{"formula": "In2SnS", "sg": "I-42d", "xc": "r2SCAN", "magnetic moment per atom [Bohr magnetons per atom]": 0.00}
{"formula": "ThMn4Al8", "sg": "I4/mmm", "xc": "r2SCAN", "magnetic moment per atom [Bohr magnetons per atom]": 0.00}
{"formula": "RbY(SeO4)2", "sg": "P-3m1", "xc": "r²SCAN+rVV10", "magnetic moment per atom [Bohr magnetons per atom]": 0.00}
{"formula": "Ga2SiO5", "sg": "Pnnm", "xc": "HSE06", "magnetic moment per atom [Bohr magnetons per atom]": 0.00}
{"formula": "Pr2Zr2O7", "sg": "Fd-3m", "xc": "r²SCANh", "remark": "4f moments left out", "magnetic moment per atom [Bohr magnetons per atom]": 0.00}
{"formula": "YSbSe3", "sg": "R3m", "xc": "r2SCAN", "magnetic moment per atom [Bohr magnetons per atom]": 0.00}
{"formula": "Zr3ON", "sg": "C2/m", "xc": "r2SCAN", "magnetic moment per atom [Bohr magnetons per atom]": 0.00}
{"formula": "Cu2HgSiTe2S2", "sg": "C2", "xc": "HSE06", "magnetic moment per atom [Bohr magnetons per atom]": 0.00}
{"formula": "Na2GeO3", "sg": "P212121", "xc": "HSE06", "magnetic moment per atom [Bohr magnetons per atom]": 0.00}
{"formula": "Na3SbO4", "sg": "P2/c", "xc": "r²SCAN+rVV10", "magnetic moment per atom [Bohr magnetons per atom]": 0.00}
{"formula": "SrBi4Ti4O15", "sg": "Cmc21", "xc": "HSE06", "magnetic moment per atom [Bohr magnetons per atom]": 0.00}
{"formula": "Re3Ni4", "sg": "I4/mmm", "xc": "r2SCAN", "magnetic moment per atom [Bohr magnetons per atom]": 0.00}